Relaxed structures from a DFT study of interstitial H near the interface of ZrO2/SiO2 on Si(001)

They can include metastable forms and reference structures, such as a clean host or a free molecule. Learned potentials proposed many of the starting structures, and made any amorphous part.

A periodic cell (H5O130Si122Zr33, charge -1), relaxed in r2SCAN:
290
Lattice="10.8885 0 0 0 10.8885 0 1.0815 -0.3679 38.1182" pbc="T T T"
O 2.867 2.714 0.185
Si 4.036 3.85 0.317
O 8.326 8.097 0.258
Si 9.463 9.26 0.314
Si 1.595 1.724 0.438
Si 2.002 7.027 0.397
Si 4.11 9.364 0.444
Si 7.201 6.959 0.536
Si 7.512 1.787 0.588
Si 9.189 3.561 0.634
Si 2.83 0.033 1.63
Si 0.249 8.129 1.573
Si 8.48 0.009 1.748
Si 5.68 2.768 1.679
Si 3.026 5.446 1.75
Si 8.312 5.363 1.826
Si 5.635 8.179 1.781
Si 0.106 2.743 1.884
Si 4.279 1.353 2.995
Si 9.794 6.768 3.023
Si 1.542 9.507 3.024
Si 1.568 4.133 3.1
Si 7.04 9.553 3.08
Si 9.79 1.272 3.224
Si 6.936 4.078 3.189
Si 4.346 6.78 3.158
Si 5.633 0.002 4.411
Si 2.937 2.708 4.399
Si 8.412 8.138 4.393
Si 2.919 8.163 4.415
Si 8.357 2.678 4.471
Si 0.22 5.461 4.468
Si 0.264 10.807 4.517
Si 5.651 5.439 4.561
Si 1.618 1.338 5.812
Si 6.991 1.329 5.81
Si 4.261 4.046 5.826
Si 9.745 4.058 5.804
Si 1.578 6.812 5.809
Si 7.069 6.804 5.829
Si 4.296 9.511 5.791
Si 9.747 9.463 5.82
Si 8.372 -0.044 7.138
Si 2.961 -0.018 7.185
Si 0.226 2.69 7.157
Si 5.646 2.694 7.164
Si 2.919 5.433 7.159
Si 8.402 5.413 7.188
Si 0.215 8.121 7.189
Si 5.673 8.155 7.163
Si 4.328 1.339 8.55
Si 9.731 1.315 8.499
Si 7.013 4.041 8.523
Si 1.576 4.072 8.519
Si 4.309 6.766 8.515
Si 1.584 9.486 8.523
Si 7.043 9.502 8.533
Si 9.759 6.763 8.563
Si 11.071 -0.069 9.854
Si 5.707 -0.019 9.893
Si 2.97 2.74 9.866
Si 8.361 2.659 9.873
Si 5.661 5.4 9.886
Si 11.109 5.393 9.912
Si 2.964 8.133 9.878
Si 8.382 8.126 9.907
Si 1.578 1.329 11.098
Si 9.699 4.025 11.223
Si 1.602 6.768 11.24
Si 4.37 9.485 11.218
Si 7.044 1.311 11.312
Si 4.336 4.057 11.302
Si 7.008 6.756 11.253
Si 9.726 9.482 11.291
Si 2.982 0.03 12.424
Si 11.077 2.597 12.462
Si 8.349 5.386 12.609
Si 2.981 5.465 12.632
Si 5.699 8.129 12.649
Si 11.128 8.113 12.605
Si 8.349 -0.094 12.714
Si 5.699 2.68 12.688
Si 1.551 3.983 13.734
Si 1.694 9.542 13.77
Si 4.301 1.254 13.948
Si 9.752 6.739 13.947
Si 9.807 1.254 13.954
Si 7.034 4.048 14.087
Si 4.28 6.865 14.068
Si 7.029 9.423 14.168
Si 2.646 2.454 15.086
Si 10.957 5.111 15.103
Si 0.58 0.11 15.192
Si 8.752 2.872 15.245
Si 3.325 8.728 15.24
Si 5.861 5.708 15.349
Si 5.133 10.352 15.256
Si 8.264 7.779 15.464
O 1.582 1.329 15.608
O 9.872 4 15.697
O 7.074 6.712 15.787
H 0.876 5.749 16.163
O 3.073 3.248 16.43
O 8.241 2.064 16.571
O 11.242 10.184 16.594
H 5.404 -0.101 16.655
O 5.086 5.369 16.736
O 2.565 8.634 16.709
O 8.975 8.051 16.916
Si 1.337 9.301 17.567
O 6.473 3.472 17.747
O 10.046 5.836 17.926
Si 7.851 2.657 18.041
Si 2.587 3.298 17.98
O 1.064 3.902 18.06
Si 5.319 4.551 18.113
Si 9.846 7.431 18.157
O 11.306 8.124 18.169
O 9.208 3.437 18.513
O 2.641 1.816 18.591
O 3.84 4.11 18.645
Si 10.504 4.44 18.64
O 1.97 10.192 18.748
O 7.381 1.544 19.083
O 5.999 5.419 19.277
Si 2.05 0.695 19.588
O 9.091 7.694 19.569
O 11.434 1.19 19.952
O 6.57 10.134 20.134
O 10.756 4.727 20.194
Si 7.482 0.56 20.368
O 9.082 0.26 20.473
Si 6.425 5.176 20.82
O 2.914 0.56 20.933
Si 10.352 0.996 21.117
O 7.878 4.545 21.119
Si 9.334 8.034 21.145
O 6.439 6.681 21.395
O 10.575 8.955 21.407
O 5.352 4.167 21.533
O 4.028 8.238 21.517
Zr 5.92 8.807 21.499
O 3.304 5.751 21.691
O 7.089 1.239 21.775
O 10.035 2.413 21.911
Zr 9.773 4.478 21.85
O 8.013 8.616 21.927
O 9.459 6.636 22.056
O 2.932 3.141 22.237
Si 3.947 4.388 22.276
Si 3.078 7.219 22.335
O 1.551 7.599 22.315
O 10.93 0.248 22.438
O 5.15 10.467 22.743
Zr 3.248 0.977 22.853
O 11.339 4.81 23.183
Zr 7.667 6.781 23.231
Zr 0.71 9.21 23.157
O 2.552 9.958 23.409
O 6.03 8.004 23.502
Zr 6.555 0.925 23.671
O 1.614 1.8 23.796
O 4.914 2.078 23.766
O 3.862 4.668 23.919
O 6.501 5.235 23.919
Zr 10.425 1.574 24.03
O 8.893 4.899 23.955
O 3.53 7.303 23.982
O 8.399 2.091 24.107
Zr 1.901 3.823 24.193
Zr 4.519 9.23 24.403
Zr 10.441 6.039 24.785
O 8.707 7.496 24.831
O 11.439 7.881 24.788
O 10.605 -0.216 24.881
O 6.316 10.207 25.024
Zr 7.52 3.737 25.107
Zr 5.043 6.086 25.074
O 3.748 0.397 25.257
O 10.991 3.145 25.319
O 1.387 5.509 25.53
H 5.27 7.915 25.603
O 6.597 1.747 25.715
Zr 4.562 2.296 25.905
O 2.707 3.077 25.999
O 5.603 4.131 26.02
Zr 2.046 7.358 26.194
O 3.446 8.878 26.17
O 6.735 6.331 26.447
O 3.715 6.107 26.633
O 9.807 6.08 26.692
O 8.579 9.802 26.673
Zr 6.79 -0.157 26.925
Zr 8.305 7.629 26.854
Zr 10.469 10.508 26.924
O 1.419 0.881 27.029
O 8 3.806 27.037
O 1.166 9.197 27.102
Zr 2.973 10.569 27.081
O 9.895 1.566 27.168
Zr 0.9 2.835 27.207
O 4.733 0.913 27.535
O 6.444 8.899 27.746
Zr 6.491 4.955 27.988
O 1.796 6.88 28.225
O 9.921 7.987 28.21
O 10.391 4.009 28.348
O 7.291 1.175 28.392
O 4.893 3.657 28.508
O 2.237 3.797 28.459
Zr 8.889 2.571 28.577
Zr 3.326 5.512 28.616
O 8.011 6.212 28.684
Zr 9.949 5.952 28.913
O 5.182 6.413 29.001
O 2.768 9.719 29.056
O 10.541 10.412 29.081
Zr 11.667 8.605 29.172
Zr 5.593 1.914 29.37
O 11.715 1.945 29.576
O 7.262 3.523 29.58
Zr 5.764 8.344 29.564
O 5.401 10.537 29.886
O 3.693 1.55 30.056
O 11.019 7.032 30.34
Zr 2.308 3.004 30.372
O 9.2 1.935 30.506
O 2.866 5.151 30.535
O 7.372 8.215 30.594
Zr 3.587 10.398 30.712
Zr 10.844 0.552 30.8
O 9.516 4.707 30.956
O 4.412 8.506 31.112
O 0.911 9.447 31.1
O 5.81 2.562 31.445
Zr 7.884 3.296 31.592
O 1.93 0.938 31.822
O 1.025 3.749 31.874
Si 10.546 4.56 32.178
Si 7.671 8.465 32.158
O 3.48 3.433 32.275
O 7.058 5.01 32.288
Zr 11.133 7.951 32.355
O 9.831 0.135 32.516
O 2.385 7.272 32.471
O 9.135 7.936 32.468
O 7.398 10.018 32.501
Zr 2.488 5.236 32.646
Si 4.805 2.653 32.721
O 11.188 5.88 32.842
O 7.761 1.768 32.871
O 3.177 9.896 32.926
O 6.483 7.653 33.007
Si 8.35 0.296 33.132
O 4.241 1.176 33.122
Si 2.725 0.538 33.196
O 4.715 5.987 33.191
Zr 4.052 8.017 33.185
O 9.752 3.639 33.3
Si 6.359 5.997 33.319
O 5.417 3.361 34.066
O 11.189 8.764 34.187
O 1.904 0.826 34.526
O 2.393 5.232 34.625
O 7.171 5.872 34.735
O 8.205 0.087 34.756
Si 9.966 3.47 34.945
O 3.383 7.644 35.057
O 11.489 2.919 35.311
O 8.781 2.528 35.486
O 9.618 4.934 35.528
O 9.239 7.492 35.488
O 3.465 2.584 35.565
Si 5.092 2.836 35.584
Si 10.738 8.16 35.598
O 6.177 1.61 35.75
Si 1.938 1.99 35.656
Si 8.468 6.083 35.696
Si 2.411 6.472 35.656
Si 7.787 1.269 35.768
O 11.798 7 35.983
O 5.423 3.831 36.842
O 10.789 9.24 36.847
O 1.856 1.28 37.118
O 2.849 5.874 37.113
O 7.842 6.004 37.198
O 8.138 0.784 37.265
H 10.766 3.626 37.432
H 5.847 9.562 37.353
O 4.113 7.856 38.094

A periodic cell (H5O130Si122Zr33, charge -1), relaxed in r2SCAN:
290
Lattice="10.8885 0 0 0 10.8885 0 1.0815 -0.3679 38.1182" pbc="T T T"
O 2.86 2.724 0.186
Si 4.042 3.848 0.301
O 8.313 8.097 0.251
Si 9.457 9.254 0.291
Si 1.593 1.73 0.432
Si 1.995 7.028 0.397
Si 4.099 9.368 0.439
Si 7.515 1.779 0.547
Si 7.195 6.953 0.527
Si 9.184 3.567 0.617
Si 2.824 0.04 1.629
Si 0.241 8.134 1.568
Si 8.479 0.013 1.729
Si 5.684 2.762 1.656
Si 3.031 5.45 1.742
Si 8.308 5.366 1.822
Si 5.629 8.183 1.772
Si 0.099 2.752 1.874
Si 4.275 1.366 2.988
Si 9.784 6.78 3.021
Si 1.529 9.52 3.02
Si 1.561 4.146 3.091
Si 7.032 9.565 3.067
Si 9.779 1.284 3.214
Si 6.926 4.081 3.178
Si 4.338 6.792 3.155
Si 5.628 0.017 4.406
Si 2.931 2.725 4.394
Si 2.91 8.179 4.413
Si 8.402 8.155 4.39
Si 8.348 2.693 4.467
Si 0.215 5.477 4.465
Si 0.254 10.825 4.514
Si 5.644 5.45 4.554
Si 1.606 1.361 5.81
Si 6.979 1.35 5.81
Si 4.25 4.068 5.826
Si 9.733 4.08 5.802
Si 1.566 6.834 5.81
Si 7.056 6.823 5.826
Si 4.284 9.533 5.789
Si 9.733 9.486 5.82
Si 8.36 -0.016 7.143
Si 2.949 0.008 7.187
Si 0.215 2.716 7.159
Si 5.635 2.719 7.167
Si 8.392 5.439 7.19
Si 2.909 5.459 7.163
Si 0.203 8.148 7.192
Si 5.661 8.178 7.164
Si 9.716 1.349 8.505
Si 1.56 4.103 8.524
Si 6.998 4.072 8.528
Si 4.293 6.797 8.521
Si 1.568 9.518 8.529
Si 7.026 9.534 8.536
Si 4.311 1.37 8.555
Si 9.742 6.796 8.569
Si 5.692 0.015 9.901
Si 11.055 -0.031 9.863
Si 8.348 2.696 9.884
Si 2.952 2.773 9.873
Si 5.647 5.435 9.895
Si 11.095 5.431 9.92
Si 2.949 8.169 9.887
Si 8.366 8.165 9.914
Si 1.558 1.37 11.114
Si 9.682 4.071 11.236
Si 4.35 9.527 11.231
Si 7.026 1.35 11.322
Si 4.316 4.096 11.31
Si 1.583 6.81 11.252
Si 6.987 6.802 11.262
Si 9.705 9.526 11.304
Si 2.962 0.073 12.442
Si 11.059 2.644 12.481
Si 8.335 5.444 12.62
Si 2.963 5.507 12.644
Si 11.109 8.162 12.618
Si 8.329 -0.047 12.735
Si 5.678 2.72 12.698
Si 5.677 8.175 12.665
Si 1.532 4.032 13.756
Si 1.665 9.596 13.792
Si 4.278 1.301 13.968
Si 9.779 1.313 13.978
Si 9.73 6.802 13.97
Si 7.009 4.107 14.084
Si 4.251 6.916 14.084
Si 7.001 9.471 14.192
Si 2.629 2.508 15.114
Si 10.938 5.174 15.117
Si 0.555 0.172 15.214
Si 8.723 2.952 15.253
Si 3.279 8.77 15.271
Si 5.097 10.393 15.28
Si 5.841 5.763 15.355
Si 8.242 7.838 15.501
O 1.566 1.382 15.639
O 9.845 4.073 15.714
O 7.059 6.757 15.803
H 0.849 5.81 16.186
O 3.065 3.306 16.454
O 8.182 2.18 16.586
O 11.208 10.247 16.617
H 5.375 -0.058 16.678
O 5.073 5.428 16.749
O 2.499 8.661 16.736
O 8.92 8.11 16.973
Si 1.295 9.368 17.601
O 6.487 3.607 17.881
Si 2.586 3.376 18.006
O 10.029 5.924 17.988
Si 7.852 2.752 18.074
O 1.065 3.986 18.084
Si 5.303 4.676 18.16
Si 9.788 7.512 18.229
O 11.234 8.24 18.257
O 9.229 3.496 18.539
O 2.653 1.9 18.629
O 3.826 4.209 18.671
Si 10.508 4.519 18.674
O 1.976 10.267 18.753
O 7.398 1.585 19.065
O 5.929 5.618 19.309
Si 2.071 0.761 19.613
O 9.001 7.755 19.643
O 0.567 1.253 19.981
O 6.611 10.147 20.037
O 10.76 4.798 20.229
Si 7.506 0.598 20.336
O 9.104 0.291 20.45
Si 6.388 5.266 20.831
O 2.957 0.593 20.942
Si 10.353 1.046 21.126
O 7.841 4.62 21.067
Si 9.223 8.049 21.238
Zr 5.959 8.883 21.406
O 5.311 4.214 21.469
O 6.372 6.738 21.519
O 10.431 8.996 21.521
O 7.084 1.227 21.747
O 3.265 5.79 21.703
O 10 2.449 21.913
Zr 9.735 4.492 21.851
O 4.101 8.273 21.856
O 9.365 6.653 22.111
O 7.89 8.649 22.055
O 2.908 3.172 22.218
Si 3.927 4.414 22.25
O 1.53 7.686 22.229
O 10.946 0.296 22.435
Si 3.015 7.214 22.421
O 5.275 10.388 22.67
Zr 3.249 1.074 22.877
O 11.315 4.792 23.168
Zr 0.682 9.259 23.168
Zr 7.599 6.707 23.365
O 2.566 9.991 23.391
Zr 6.557 0.892 23.668
O 4.945 2.049 23.698
O 1.618 1.807 23.784
O 3.872 4.675 23.89
O 8.868 4.884 23.946
O 6.474 5.108 23.863
Zr 10.442 1.556 24.09
O 8.412 2.015 24.09
O 3.349 7.255 24.089
O 5.878 7.692 24.06
Zr 1.902 3.825 24.212
Zr 4.406 9.26 24.259
O 11.447 7.87 24.739
Zr 10.441 6.034 24.755
O 8.727 7.463 24.85
O 10.659 10.614 24.853
O 6.261 10.138 24.975
Zr 7.519 3.652 25.054
Zr 5.033 6.006 25.062
O 3.774 0.37 25.212
O 11.039 3.114 25.343
O 1.415 5.499 25.459
O 6.586 1.681 25.695
O 5.63 4.096 25.941
O 2.762 3.047 25.972
Zr 4.628 2.27 26.132
Zr 2.088 7.321 26.099
O 3.702 8.751 26.135
O 6.704 6.28 26.419
O 9.85 6.028 26.645
O 8.597 9.719 26.624
O 3.749 6.091 26.659
Zr 8.316 7.554 26.894
Zr 10.496 10.402 26.915
Zr 6.771 10.585 26.896
O 1.499 0.804 26.977
O 8.062 3.706 26.95
O 1.292 9.118 27.028
Zr 3.033 10.458 27.036
O 9.964 1.46 27.105
Zr 1.015 2.758 27.25
O 4.808 0.641 27.532
O 6.456 8.75 27.739
Zr 6.532 4.798 27.925
O 5.103 3.165 28.138
O 1.528 6.696 28.061
O 9.961 7.989 28.167
O 7.397 1.022 28.325
O 10.449 3.924 28.297
O 2.354 3.813 28.448
Zr 8.939 2.473 28.508
O 8.12 6.076 28.586
Zr 3.275 5.705 28.669
Zr 10.085 5.892 28.819
O 5.321 6.081 29.03
O 10.627 10.359 29.029
H 3.569 7.64 29.071
Zr 0.857 8.546 29.138
O 2.713 9.87 29.065
Zr 5.712 1.686 29.4
O 0.93 1.907 29.499
O 7.308 3.415 29.53
Zr 5.604 8.129 29.494
O 5.433 10.481 29.878
O 3.773 1.544 30.068
Zr 2.384 2.998 30.343
O 11.087 6.99 30.302
O 9.285 1.883 30.437
O 2.906 5.136 30.55
O 7.221 8.048 30.559
Zr 3.617 10.393 30.724
Zr 10.917 0.516 30.754
O 9.567 4.657 30.915
O 0.945 9.397 31.071
O 4.469 8.538 31.185
O 5.859 2.533 31.426
Zr 7.933 3.279 31.542
O 1.96 0.911 31.802
O 1.071 3.712 31.842
Si 10.591 4.522 32.142
Si 7.648 8.396 32.071
O 3.523 3.409 32.263
O 7.088 4.97 32.279
O 9.139 7.898 32.335
Zr 11.136 7.915 32.317
O 7.443 9.971 32.392
O 9.881 0.081 32.455
O 2.411 7.244 32.475
Si 4.845 2.619 32.694
Zr 2.525 5.211 32.653
O 7.83 1.723 32.786
O 11.218 5.846 32.813
O 6.521 7.619 33.032
O 3.161 9.869 32.957
Si 8.39 0.239 33.054
O 4.266 1.139 33.088
Si 2.74 0.518 33.19
O 4.734 5.959 33.179
Zr 4.069 8.003 33.196
O 9.792 3.613 33.272
Si 6.379 5.961 33.308
O 5.452 3.32 34.046
O 11.159 8.724 34.155
O 1.913 0.83 34.51
O 2.41 5.204 34.633
O 8.208 0.048 34.684
O 7.17 5.809 34.735
Si 9.987 3.444 34.916
O 3.393 7.62 35.074
O 11.511 2.915 35.305
O 8.809 2.48 35.432
O 9.617 4.896 35.518
O 9.231 7.454 35.47
Si 1.957 1.986 35.644
O 3.494 2.557 35.553
Si 5.121 2.804 35.564
Si 10.728 8.127 35.573
Si 7.813 1.226 35.715
O 6.203 1.576 35.728
Si 8.466 6.042 35.686
Si 2.414 6.452 35.654
O 11.794 6.974 35.964
O 5.446 3.802 36.825
O 10.78 9.214 36.82
O 1.865 1.277 37.108
O 2.836 5.863 37.123
O 8.172 0.756 37.221
O 7.847 5.979 37.195
H 5.835 9.568 37.348
H 10.769 3.645 37.423
O 4.101 7.861 38.093

A periodic cell (H5O130Si122Zr33, charge -1), relaxed in r2SCAN:
290
Lattice="10.8885 0 0 0 10.8885 0 1.0815 -0.3679 38.1182" pbc="T T T"
O 2.851 2.748 0.204
Si 4.029 3.876 0.316
O 8.309 8.129 0.25
Si 9.45 9.287 0.298
Si 1.995 7.063 0.395
Si 4.098 9.406 0.449
Si 1.584 1.756 0.458
Si 7.183 6.989 0.516
Si 7.502 1.81 0.585
Si 9.176 3.59 0.634
Si 2.818 0.067 1.644
Si 0.234 8.16 1.568
Si 8.473 0.037 1.745
Si 5.67 2.794 1.678
Si 3.018 5.48 1.747
Si 8.294 5.397 1.817
Si 5.624 8.21 1.776
Si 0.09 2.779 1.895
Si 4.267 1.39 3.002
Si 9.775 6.803 3.019
Si 1.523 9.539 3.025
Si 1.555 4.172 3.102
Si 7.027 9.585 3.077
Si 9.773 1.304 3.228
Si 6.921 4.113 3.185
Si 4.333 6.815 3.157
Si 5.62 0.035 4.413
Si 2.921 2.747 4.403
Si 2.903 8.197 4.415
Si 8.396 8.173 4.395
Si 8.339 2.715 4.472
Si 0.203 5.499 4.468
Si 0.248 10.841 4.521
Si 5.636 5.473 4.56
Si 1.6 1.376 5.815
Si 6.973 1.368 5.812
Si 4.244 4.085 5.83
Si 9.726 4.096 5.804
Si 7.051 6.84 5.831
Si 1.559 6.851 5.811
Si 4.277 9.547 5.793
Si 9.728 9.501 5.824
Si 8.353 -0.003 7.142
Si 2.942 0.019 7.189
Si 0.206 2.728 7.16
Si 5.627 2.731 7.168
Si 2.901 5.473 7.162
Si 8.383 5.451 7.192
Si 5.653 8.191 7.165
Si 11.085 8.161 7.194
Si 9.709 1.359 8.506
Si 1.555 4.113 8.519
Si 6.991 4.081 8.528
Si 4.287 6.806 8.522
Si 1.562 9.527 8.53
Si 7.021 9.543 8.532
Si 4.307 1.376 8.554
Si 9.737 6.805 8.567
Si 5.686 0.018 9.898
Si 11.046 -0.026 9.862
Si 8.337 2.702 9.882
Si 2.946 2.78 9.865
Si 5.64 5.441 9.894
Si 11.089 5.436 9.914
Si 2.942 8.174 9.888
Si 8.359 8.171 9.908
Si 1.554 1.375 11.102
Si 9.674 4.077 11.227
Si 1.576 6.811 11.249
Si 4.351 9.525 11.229
Si 7.018 1.349 11.319
Si 4.309 4.095 11.304
Si 6.984 6.807 11.258
Si 9.696 9.527 11.3
Si 2.963 0.078 12.425
Si 11.047 2.644 12.463
Si 8.333 5.45 12.614
Si 2.954 5.501 12.636
Si 11.098 8.16 12.611
Si 8.317 -0.052 12.731
Si 5.669 2.716 12.692
Si 5.676 8.168 12.668
Si 1.516 4.026 13.74
Si 1.668 9.594 13.762
Si 4.271 1.295 13.964
Si 9.777 1.309 13.959
Si 9.726 6.803 13.976
Si 7.01 4.101 14.065
Si 4.253 6.892 14.079
Si 6.995 9.467 14.199
Si 2.611 2.5 15.093
Si 10.93 5.164 15.113
Si 0.552 0.16 15.185
Si 8.717 2.941 15.234
Si 3.271 8.744 15.236
Si 5.08 10.382 15.277
Si 5.844 5.736 15.354
Si 8.233 7.829 15.512
O 1.556 1.37 15.635
O 9.835 4.063 15.706
O 7.046 6.748 15.794
H 0.837 5.791 16.19
O 3.043 3.332 16.416
O 8.163 2.157 16.553
O 11.182 10.2 16.565
H 5.346 -0.074 16.678
O 2.464 8.591 16.681
O 5.117 5.36 16.757
O 8.893 8.075 16.998
Si 1.27 9.314 17.54
O 6.46 3.492 17.941
Si 2.574 3.364 17.971
O 10.013 5.885 18.009
Si 7.857 2.675 18.064
O 1.055 3.964 18.077
Si 5.309 4.606 18.171
Si 9.775 7.474 18.243
O 11.219 8.205 18.236
O 2.646 1.864 18.534
O 9.224 3.445 18.514
O 3.814 4.171 18.662
Si 10.493 4.472 18.675
O 1.973 10.225 18.664
O 7.486 1.455 19.024
O 5.937 5.543 19.325
Si 2.073 0.719 19.506
O 9.023 7.717 19.674
O 0.58 1.211 19.916
O 6.671 10.033 20.012
O 10.739 4.713 20.238
Si 7.566 0.48 20.308
O 9.162 0.169 20.469
O 2.995 0.526 20.807
Si 6.4 5.151 20.838
O 7.843 4.474 21.049
Si 10.417 0.953 21.101
Si 9.213 7.954 21.283
Zr 5.97 8.768 21.371
O 5.322 4.099 21.47
O 6.404 6.602 21.56
O 10.402 8.899 21.645
O 7.124 1.137 21.703
O 3.257 5.669 21.702
O 4.113 8.139 21.704
O 10.034 2.337 21.91
Zr 9.716 4.39 21.857
O 2.893 3.074 22.148
O 9.34 6.53 22.105
O 7.877 8.541 22.085
Si 3.926 4.297 22.23
O 1.564 7.613 22.23
O 11.11 0.227 22.375
Si 3.052 7.12 22.381
O 5.311 10.264 22.626
Zr 3.231 0.967 22.728
O 11.314 4.724 23.151
Zr 0.741 9.173 23.201
Zr 7.601 6.596 23.405
O 2.651 9.925 23.355
Zr 6.609 0.783 23.615
O 4.909 1.884 23.626
O 1.698 1.716 23.801
O 3.901 4.505 23.888
O 6.488 4.973 23.947
Zr 10.483 1.476 24.04
O 8.881 4.79 23.977
O 3.42 7.144 24.025
O 8.446 1.914 24.095
O 5.903 7.593 24.07
Zr 1.885 3.755 24.187
Zr 4.458 9.177 24.282
Zr 10.477 5.959 24.744
O 8.803 7.385 24.822
O 11.488 7.811 24.779
O 10.718 10.56 24.836
O 6.381 10.041 24.905
Zr 7.537 3.547 25.136
Zr 5.029 5.907 25.076
O 3.921 0.192 25.306
O 11.031 3.008 25.309
O 1.432 5.421 25.451
O 6.58 1.596 25.641
Zr 4.524 2.213 25.829
O 2.7 3.029 25.966
O 5.62 3.991 26.08
O 3.63 8.621 26.054
Zr 2.108 7.238 26.174
O 6.723 6.338 26.442
O 3.754 5.96 26.624
O 8.675 9.671 26.613
O 9.93 5.941 26.667
Zr 6.851 10.573 26.834
Zr 8.482 7.503 26.87
Zr 10.616 10.375 26.927
O 8.026 3.738 27.02
O 1.589 0.734 27.066
O 9.977 1.41 27.14
O 1.378 9.101 27.088
Zr 3.236 10.36 27.146
Zr 1.008 2.657 27.258
O 4.516 1.294 27.602
O 5.268 9.669 27.667
Zr 6.553 4.978 28.027
H 7.199 8.583 27.991
O 10.097 7.893 28.143
O 1.851 6.785 28.207
O 7.243 1.096 28.276
O 10.422 3.862 28.339
Zr 8.897 2.437 28.516
O 2.27 3.759 28.462
O 4.936 3.894 28.723
Zr 3.446 5.465 28.676
O 8.173 6.091 28.668
Zr 10.109 5.821 28.896
O 5.233 6.577 28.914
O 10.636 10.309 29.039
Zr 0.908 8.516 29.185
O 2.855 9.667 29.15
Zr 5.582 1.902 29.356
Zr 5.678 8.54 29.396
O 7.308 3.428 29.538
O 0.877 1.866 29.56
O 5.443 -0.15 30.064
O 3.693 1.609 30.135
O 11.106 6.955 30.333
O 9.218 1.838 30.442
Zr 2.297 3.012 30.387
O 2.835 5.163 30.547
O 7.301 8.368 30.465
Zr 10.869 0.481 30.778
Zr 3.618 10.477 30.8
O 9.569 4.65 30.939
O 4.491 8.576 31.109
O 0.919 9.4 31.103
O 5.833 2.581 31.453
Zr 7.906 3.258 31.552
O 1.911 0.907 31.86
O 1.041 3.73 31.916
Si 7.644 8.485 32.027
Si 10.56 4.542 32.197
O 3.493 3.45 32.277
O 7.096 4.977 32.258
O 9.117 7.932 32.305
Zr 11.108 7.926 32.34
O 9.85 0.1 32.499
O 2.41 7.269 32.451
O 7.404 10.007 32.514
Si 4.813 2.658 32.711
Zr 2.503 5.239 32.661
O 7.805 1.754 32.849
O 11.184 5.872 32.859
O 6.506 7.625 32.903
O 3.189 9.892 32.963
Si 8.372 0.275 33.122
O 4.224 1.183 33.111
Zr 4.093 8.008 33.133
Si 2.714 0.529 33.235
O 4.742 5.972 33.164
O 9.755 3.634 33.315
Si 6.39 5.987 33.263
O 5.421 3.353 34.067
O 11.158 8.772 34.157
O 1.9 0.819 34.566
O 2.407 5.247 34.638
O 7.189 5.888 34.693
O 8.226 0.097 34.753
Si 9.965 3.477 34.956
O 3.426 7.655 35.033
O 11.49 2.929 35.327
O 8.779 2.539 35.501
O 9.617 4.943 35.539
O 9.249 7.498 35.474
O 3.467 2.583 35.577
Si 5.095 2.835 35.582
Si 2.442 6.507 35.643
Si 10.742 8.178 35.581
Si 1.936 2.003 35.674
Si 8.467 6.095 35.676
Si 7.791 1.272 35.764
O 6.18 1.608 35.753
O 11.828 7.044 35.969
O 5.425 3.835 36.84
O 10.779 9.261 36.832
O 1.844 1.304 37.142
O 2.861 5.912 37.111
O 7.825 6.037 37.177
O 8.136 0.791 37.268
H 10.765 3.656 37.439
H 5.834 9.61 37.361
O 4.096 7.904 38.104
